Computed values

Crystal & Space group & System & Method & Result \\
\hline
orthorhombic Ca3CdF8 & No. 65 & -1% [001] uniaxial strain & PBE & maximum first-shell Ca–neighbour separation r_max 2.395 angstrom; average lateral strain 0.342 % \\
anhydrite (CaSO4) & Cmcm & -2.4% biaxial strain in the (001) plane & PBEsol & maximum first-shell Ca–neighbour separation r_max 2.451 angstrom; strain component in the direction normal to (001) 0.779 % \\